First-principles data

PBEsol run on AlInN₂ in P3m1, no. 156 finished: polycrystalline transverse sound velocity = 3.730 km/s, ΘD (elastic) = 528.6 K
PBEsol run on FePt₅ in P4/mmm, no. 123 finished: polycrystalline transverse sound velocity = 2.036 km/s, ΘD (elastic) = 280.1 K
PBEsol run on TaRh in Pmma, no. 51 finished: polycrystalline transverse sound velocity = 2.343 km/s, ΘD (elastic) = 315.6 K
MACE-MPA-0 (machine-learned potential) run on YSc₂In₂N₅ in C2/c, no. 15 finished: polycrystalline transverse sound velocity = 4.163 km/s, ΘD (elastic) = 587.8 K
PBEsol run on ZrZnInAl in Pmmm finished: polycrystalline transverse sound velocity = 3.148 km/s, ΘD (elastic) = 396.4 K
PBEsol run on Pd₃P₂O₈ in P1̄, no. 2 finished: polycrystalline transverse sound velocity = 2.455 km/s, ΘD (elastic) = 338.9 K
PBEsol run on Ca₂NiO₃F in P4/nmm, no. 129 finished: polycrystalline transverse sound velocity = 3.342 km/s, ΘD (elastic) = 492.4 K
rev-vdW-DF2 run on WMoIrRh in Pmmm finished: polycrystalline transverse sound velocity = 3.284 km/s, ΘD (elastic) = 443.9 K
SG4 run on rutile SnO2 in P42/mnm finished: polycrystalline transverse sound velocity = 3.577 km/s, ΘD (elastic) = 516.6 K; vs experimental value: transverse speed of sound 3.818 km/s (rutile, 298 K, Hill average from single-crystal constants, ultrasonic pulse), Debye temperature 570 K
PBEsol run on UAsTe in P4/nmm, no. 129 finished: polycrystalline transverse sound velocity = 1.958 km/s, ΘD (elastic) = 226.1 K
PBEsol run on AlB2-type chromium diboride (remark: doubtful) finished: polycrystalline transverse sound velocity = 5.063 km/s, ΘD (elastic) = 860.4 K; vs experimental value: Debye temperature 726 K
r²SCAN run on WFeIr6 in P4/mmm finished: polycrystalline transverse sound velocity = 3.181 km/s, ΘD (elastic) = 434.4 K